Calculated properties

Task: estimate the PBE0@PBE result for a two-dimensional crystal of GaSe (gallium selenide).
Answer: IP 6.6 eV

Task: estimate the DFT (PBE) result for a two-dimensional crystal of MoSSe (+1.5% uniaxial strain in its plane, at right angles to a shortest lattice vector, other dimensions held) (remark: doubtful).
Answer: IP 6.0 eV

Q: What does HSE06@PBE give for a two-dimensional crystal of ordered W₀.₅Mo₀.₅S₂?
A: The IP is 6.0 eV.

Q: What does DFT (PBE) give for a two-dimensional crystal of SiSe₂ (silicon diselenide)?
A: The IP is 5.7 eV.

Q: What does HSE06@PBE give for a two-dimensional crystal of MoTe₂ (molybdenum ditelluride) (-0.8% uniaxial strain in its plane, at right angles to a shortest lattice vector)?
A: The IP is 5.0 eV.

Task: estimate the HSEsol result for a two-dimensional crystal of ordered InTe₀.₅Se₀.₅ (+0.75% biaxial strain in its plane) (remark: doubtful: the step to a band edge, which was taken from another method's bands, may not hold here).
Answer: IP 6.0 eV

Task: estimate the HSE06@PBE result for a two-dimensional crystal of WTe₂ (tungsten ditelluride) (-1.5% biaxial strain in its plane) (remark: doubtful: the step to a band edge, which was taken from another method's bands, may not hold here).
Answer: IP 4.8 eV

Q: What does r2SCAN meta-GGA give for a two-dimensional crystal of Bi₂SeTe₂?
A: The IP is 5.7 eV.

Task: estimate the DFT (PBE) result for a two-dimensional crystal of ordered MoS₁.₅Te₀.₅ (+3% biaxial strain in its plane).
Answer: IP 5.3 eV

Task: estimate the LDA+SOC result for a sheet of HfZrSe6 (+3% biaxial strain in its plane) (remark: doubtful).
Answer: IP 5.5 eV

Q: What does DFT (PBEsol) give for a two-dimensional crystal of HfSSe?
A: The IP is 6.5 eV.

Q: What does r2SCAN meta-GGA give for a two-dimensional crystal of HfNBr (hafnium nitride bromide)?
A: The IP is 6.5 eV.

Task: estimate the DFT-LDA result for a two-dimensional crystal of WS₂ (tungsten disulfide) (+3% biaxial strain in its plane).
Answer: IP 5.8 eV

Q: What does r2SCAN meta-GGA give for a two-dimensional crystal of HfSn₂SSe₅ (+1.5% biaxial strain in its plane)?
A: The IP is 6.4 eV.

Task: estimate the DFT (PBE) result for a sheet of Sb2S3.
Answer: IP 5.9 eV

Q: What does HSE06 hybrid DFT give for a two-dimensional crystal of As₂Se₃ (arsenic triselenide)?
A: The IP is 5.9 eV.

Q: What does PBE0@PBE give for a sheet of Al2SeS (remark: doubtful)?
A: The IP is 6.9 eV.

Q: What does revPBE+D3(BJ) give for a two-dimensional crystal of SnSSe?
A: The IP is 6.0 eV.

Q: What does DFT (PBEsol) give for a two-dimensional crystal of CdCl₂ (cadmium chloride)?
A: The IP is 7.9 eV.

Task: estimate the HSE06 hybrid DFT result for a two-dimensional crystal of Ti₂N₂FBr (+1.5% biaxial strain in its plane) (remark: doubtful).
Answer: IP 7.2 eV

Task: estimate the MS2 result for a sheet of CdPbO2 (+2% biaxial strain in its plane) (remark: doubtful).
Answer: IP 4.0 eV

Q: What does HSE06@PBE give for a sheet of WSeTe (+4.8% biaxial strain in its plane) (remark: doubtful)?
A: The IP is 5.3 eV.

Task: estimate the r2SCAN meta-GGA result for a two-dimensional crystal of ordered Hf₀.₂₅Zr₀.₇₅Se₁.₅S₀.₅.
Answer: IP 6.0 eV

Task: estimate the HSEsol result for a two-dimensional crystal of ZrSSe (remark: doubtful).
Answer: IP 6.3 eV

Q: What does DFT-LDA give for a two-dimensional crystal of ordered InSe₀.₅S₀.₅ (+4% uniaxial strain in its plane, at right angles to a shortest lattice vector)?
A: The IP is 6.3 eV.

Q: What does HSE06 hybrid DFT give for a sheet of CrBr3?
A: The IP is 7.6 eV.

Q: What does r2SCAN meta-GGA give for a two-dimensional crystal of ordered GeS₀.₅Se₀.₅ (+2.4% biaxial strain in its plane)?
A: The IP is 4.9 eV.

Task: estimate the PBE+D4 result for a two-dimensional crystal of As₂S₃ (arsenic trisulfide) (+1% uniaxial strain in its plane, at right angles to a shortest lattice vector).
Answer: IP 5.7 eV

Task: estimate the BLYP result for a two-dimensional crystal of VS₂ (vanadium disulfide) (on the lattice of NbS2).
Answer: IP 5.6 eV

Task: estimate the DFT-LDA result for a two-dimensional crystal of CdPSe₃.
Answer: IP 5.8 eV

Task: estimate the DFT (PBE) result for a sheet of MgSn5O6 (remark: doubtful).
Answer: IP 4.7 eV

Q: What does WC give for a sheet of BiSb5Te9 (+1% uniaxial strain along a shortest lattice vector)?
A: The IP is 5.0 eV.